{"compound": "the first transition state in the aqueous cleavage of the Zr-O bond of Zr(OH)3-OSi(OH)3 (a cluster model of a silicate of Zr) by HF with H3O⁺", "system": "3 further explicit waters, etchant at 1 mol/L, its parts already together, a path on which the metal first binds the new group; at this point: Zr-F forms", "method": "ωB97M-V/SMD//B3LYP-D4", "Wiberg bond index of the Zr–O bond to the leaving group": 0.84, "IAO charge on the central Zr atom [e]": 1.81, "leaving-oxygen IAO charge [e]": -0.92, "Wiberg bond index of the forming Zr–F bond": 0.09}
{"compound": "first activated complex formed as HF splits the zirconium–oxygen bond of Zr(OH)₃-OZr(OH)₃ (a cluster mimicking ZrO₂) in aqueous solution", "system": "3 further explicit waters, etchant at 1 mol/L, a path on which the metal first binds the new group; at this point: Zr-F forms", "method": "ωB97M-V/SMD//B3LYP-D4", "Wiberg bond index of the Zr–O bond to the leaving group": 0.52, "IAO charge on the central Zr atom [e]": 1.79, "leaving-oxygen IAO charge [e]": -0.81, "Wiberg bond index of the forming Zr–F bond": 0.08}
{"compound": "the first intermediate in the aqueous cleavage of the Zr-O bond of Zr(OH)3-OSi(OH)3 (a cluster model of a silicate of Zr) by HF with H3O⁺", "system": "3 further explicit waters, etchant at 1 mol/L, its parts already together, a path on which the metal first binds the new group; at this point: with the bond whole and a new group other than water on the metal", "method": "ωB97M-V/SMD//B3LYP-D4", "Wiberg bond index of the Zr–O bond to the leaving group": 0.81, "IAO charge on the central Zr atom [e]": 1.80, "leaving-oxygen IAO charge [e]": -0.93, "WBI of the newly formed Zr–F bond": 0.70}
{"compound": "the second intermediate in the aqueous cleavage of the Zr-O bond of Zr(OH)2F-OZr(OH)3 (a cluster model of ZrO2) by HF with H3O⁺", "system": "3 further explicit waters, etchant at 1 mol/L, its parts already together, a path on which the metal first binds the new group; at this point: with the bond whole and a new group other than water on the metal", "method": "ωB97M-V/SMD//B3LYP-D4", "Wiberg bond index of the Zr–O bond to the leaving group": 0.51, "IAO charge on the central Zr atom [e]": 1.87, "leaving-oxygen IAO charge [e]": -0.81}